{"compound": "PtSe", "space_group": "P42/mmc", "method": "HSE", "calculated bandgap [eV]": 0.93}